According to DFT-r2SCAN, Ba4Zn3Ga5 (space group #187) has a Drude plasma frequency of 3.72 eV, a root-mean-square Fermi velocity of 5.33 ×10⁵ m/s, a ρλ of 21.1 ×10⁻¹⁶ Ω m², a minimum plasma frequency of 0.59 eV, a highest plasma frequency ωp in any direction of 4.54 eV and a ρλ along the most favorable axis of 14.3 ×10⁻¹⁶ Ω m². At the DFT-r2SCAN level, CuCoSe6 (space group P-1) shows a Drude plasma frequency of 1.07 eV, a root-mean-square Fermi velocity of 3.01 ×10⁵ m/s, a ρλ of 138 ×10⁻¹⁶ Ω m², a minimum plasma frequency of 0.42 eV, a highest plasma frequency ωp in any direction of 1.59 eV and a ρλ along the most favorable axis of 66.2 ×10⁻¹⁶ Ω m². At the DFT-r2SCAN level, Gd3Ni6Al2 (space group Im-3m) shows a Drude plasma frequency of 2.26 eV, a root-mean-square Fermi velocity of 3.03 ×10⁵ m/s, a ρλ of 31.0 ×10⁻¹⁶ Ω m² and a spin polarisation of the current of -7 %. At the DFT-r2SCAN level, Sc6Ge2Te3S (space group C2/m) shows a Drude plasma frequency of 3.17 eV, a root-mean-square Fermi velocity of 4.84 ×10⁵ m/s, a ρλ of 25.0 ×10⁻¹⁶ Ω m², a minimum plasma frequency of 2.26 eV, a highest plasma frequency ωp in any direction of 3.55 eV and a ρλ along the most favorable axis of 19.4 ×10⁻¹⁶ Ω m². At the DFT-r2SCAN level, LaRh2SnGe (space group #129) shows a Drude plasma frequency of 4.16 eV, a root-mean-square Fermi velocity of 4.78 ×10⁵ m/s, a ρλ of 14.4 ×10⁻¹⁶ Ω m², a minimum plasma frequency of 3.08 eV, a highest plasma frequency ωp in any direction of 4.60 eV and a ρλ along the most favorable axis of 11.7 ×10⁻¹⁶ Ω m². At the DFT-r2SCAN level, Nb2MoMn (space group Fm-3m) shows a Drude plasma frequency of 5.74 eV, a root-mean-square Fermi velocity of 7.13 ×10⁵ m/s, a ρλ of 11.2 ×10⁻¹⁶ Ω m² and a spin polarisation of the current of -51 %. According to DFT-r2SCAN, Ca2Ag3In2 (space group C2/m) has a Drude plasma frequency of 4.33 eV, a root-mean-square Fermi velocity of 5.86 ×10⁵ m/s, a ρλ of 17.1 ×10⁻¹⁶ Ω m², a minimum plasma frequency of 2.93 eV, a highest plasma frequency ωp in any direction of 5.59 eV and a ρλ along the most favorable axis of 11.1 ×10⁻¹⁶ Ω m². At the DFT-r2SCAN level, K2MgRh2O6 (space group #148) shows a Drude plasma frequency of 0.45 eV, a root-mean-square Fermi velocity of 0.52 ×10⁵ m/s, a ρλ of 144 ×10⁻¹⁶ Ω m², a minimum plasma frequency of 0.13 eV, a highest plasma frequency ωp in any direction of 0.55 eV and a ρλ along the most favorable axis of 101 ×10⁻¹⁶ Ω m². At the DFT-r2SCAN level, Sc3Fe8Zn (space group R3m) shows a Drude plasma frequency of 3.00 eV, a root-mean-square Fermi velocity of 3.19 ×10⁵ m/s, a ρλ of 22.3 ×10⁻¹⁶ Ω m², a minimum plasma frequency of 2.99 eV, a highest plasma frequency ωp in any direction of 3.02 eV and a ρλ along the most favorable axis of 20.0 ×10⁻¹⁶ Ω m². According to DFT-r2SCAN, Sr2CaNbO6 (space group #12) has a Drude plasma frequency of 0.89 eV, a root-mean-square Fermi velocity of 0.88 ×10⁵ m/s, a ρλ of 60.2 ×10⁻¹⁶ Ω m², a minimum plasma frequency of 0.75 eV, a highest plasma frequency ωp in any direction of 1.01 eV and a ρλ along the most favorable axis of 47.1 ×10⁻¹⁶ Ω m². According to DFT-r2SCAN, BaPtP (space group #187) has a Drude plasma frequency of 4.66 eV, a root-mean-square Fermi velocity of 6.77 ×10⁵ m/s, a ρλ of 17.2 ×10⁻¹⁶ Ω m², a minimum plasma frequency of 1.13 eV, a highest plasma frequency ωp in any direction of 5.65 eV and a ρλ along the most favorable axis of 12.1 ×10⁻¹⁶ Ω m². According to DFT-r2SCAN, GdPt2Si2 (space group #129) has a Drude plasma frequency of 4.15 eV, a root-mean-square Fermi velocity of 5.10 ×10⁵ m/s, a ρλ of 15.5 ×10⁻¹⁶ Ω m², a minimum plasma frequency of 3.28 eV, a highest plasma frequency ωp in any direction of 4.51 eV and a ρλ along the most favorable axis of 13.4 ×10⁻¹⁶ Ω m². According to DFT-r2SCAN, TaPt9Sn2 (space group P4/mmm) has a Drude plasma frequency of 2.31 eV, a root-mean-square Fermi velocity of 3.34 ×10⁵ m/s, a ρλ of 32.5 ×10⁻¹⁶ Ω m², a minimum plasma frequency of 1.99 eV, a highest plasma frequency ωp in any direction of 2.45 eV and a ρλ along the most favorable axis of 29.9 ×10⁻¹⁶ Ω m². According to DFT-r2SCAN, Mg6PtCu5 (space group #65) has a Drude plasma frequency of 7.30 eV, a root-mean-square Fermi velocity of 10.2 ×10⁵ m/s, a ρλ of 9.71 ×10⁻¹⁶ Ω m², a minimum plasma frequency of 7.04 eV, a highest plasma frequency ωp in any direction of 7.53 eV and a ρλ along the most favorable axis of 9.24 ×10⁻¹⁶ Ω m². According to r²SCAN+rVV10, Y5BTe2 (space group #55) has a Drude plasma frequency of 1.80 eV, a root-mean-square Fermi velocity of 2.39 ×10⁵ m/s, a ρλ of 38.5 ×10⁻¹⁶ Ω m², a minimum plasma frequency of 1.55 eV, a highest plasma frequency ωp in any direction of 2.05 eV and a ρλ along the most favorable axis of 29.6 ×10⁻¹⁶ Ω m². According to DFT-r2SCAN, Sr2Au3In6 (space group #189) has a Drude plasma frequency of 3.79 eV, a root-mean-square Fermi velocity of 6.64 ×10⁵ m/s, a ρλ of 24.5 ×10⁻¹⁶ Ω m², a minimum plasma frequency of 3.16 eV, a highest plasma frequency ωp in any direction of 4.82 eV and a ρλ along the most favorable axis of 14.0 ×10⁻¹⁶ Ω m². At the DFT-r2SCAN level, Ba2Mg6Ag3 (space group #189) shows a Drude plasma frequency of 3.82 eV, a root-mean-square Fermi velocity of 4.97 ×10⁵ m/s, a ρλ of 18.7 ×10⁻¹⁶ Ω m², a minimum plasma frequency of 3.33 eV, a highest plasma frequency ωp in any direction of 4.65 eV and a ρλ along the most favorable axis of 13.0 ×10⁻¹⁶ Ω m². According to r²SCAN+rVV10, Ba8NiPd2 (space group #12) has a Drude plasma frequency of 1.41 eV, a root-mean-square Fermi velocity of 2.34 ×10⁵ m/s, a ρλ of 63.1 ×10⁻¹⁶ Ω m², a minimum plasma frequency of 1.22 eV, a highest plasma frequency ωp in any direction of 1.61 eV and a ρλ along the most favorable axis of 50.8 ×10⁻¹⁶ Ω m². According to r²SCAN+rVV10, NaAg3Cl6 (space group #65) has a Drude plasma frequency of 1.26 eV, a root-mean-square Fermi velocity of 2.14 ×10⁵ m/s, a ρλ of 71.8 ×10⁻¹⁶ Ω m², a minimum plasma frequency of 0.83 eV, a highest plasma frequency ωp in any direction of 1.66 eV and a ρλ along the most favorable axis of 40.7 ×10⁻¹⁶ Ω m². At the DFT-r2SCAN level, Y4ZnC2S (space group #187) shows a Drude plasma frequency of 2.06 eV, a root-mean-square Fermi velocity of 5.01 ×10⁵ m/s, a ρλ of 62.8 ×10⁻¹⁶ Ω m², a minimum plasma frequency of 0.10 eV, a highest plasma frequency ωp in any direction of 2.52 eV and a ρλ along the most favorable axis of 42.0 ×10⁻¹⁶ Ω m². At the DFT-r2SCAN level, Mn4ZnSiC2 (space group #187) shows a Drude plasma frequency of 1.25 eV, a root-mean-square Fermi velocity of 2.64 ×10⁵ m/s, a ρλ of 91.1 ×10⁻¹⁶ Ω m², a minimum plasma frequency of 1.23 eV, a highest plasma frequency ωp in any direction of 1.26 eV and a ρλ along the most favorable axis of 80.8 ×10⁻¹⁶ Ω m². According to DFT-r2SCAN, Ba5Rh2 (space group C2/c) has a Drude plasma frequency of 1.69 eV, a root-mean-square Fermi velocity of 2.49 ×10⁵ m/s, a ρλ of 45.3 ×10⁻¹⁶ Ω m², a minimum plasma frequency of 1.46 eV, a highest plasma frequency ωp in any direction of 1.99 eV and a ρλ along the most favorable axis of 33.7 ×10⁻¹⁶ Ω m². At the DFT-r2SCAN level, CaY2Rh2 (space group P4/mbm) shows a Drude plasma frequency of 2.92 eV, a root-mean-square Fermi velocity of 3.43 ×10⁵ m/s, a ρλ of 22.3 ×10⁻¹⁶ Ω m², a minimum plasma frequency of 2.62 eV, a highest plasma frequency ωp in any direction of 3.44 eV and a ρλ along the most favorable axis of 16.6 ×10⁻¹⁶ Ω m². According to r²SCAN+U, CoMnPtO6 (space group P-31c) has a Drude plasma frequency of 1.33 eV, a root-mean-square Fermi velocity of 1.31 ×10⁵ m/s, a ρλ of 39.7 ×10⁻¹⁶ Ω m², a minimum plasma frequency of 1.08 eV, a highest plasma frequency ωp in any direction of 1.72 eV and a ρλ along the most favorable axis of 25.0 ×10⁻¹⁶ Ω m².